Computed values

At the r²SCAN level, tantalum molybdenum chromium carbide (TaMoCr2C2) [Pm] shows a bulk modulus B_0 of 286 GPa.

According to MS-B86bl, TaB (tantalum monoboride) [Pnma] has a mean density of states in a window of roughly ±0.2 eV centred on E_F of 0.185 states/eV per atom.

At the PET-OMAD-S+D3(BJ) (machine-learned potential) level, tantalum niobium vanadium nitride (TaNb2VN4) [Pmm2] shows a volume per atom of 10 Å3/atom.

At the PBEsol level, KFeAlH6 [P312] shows a calculated minimum vertical band gap of 1.412 eV.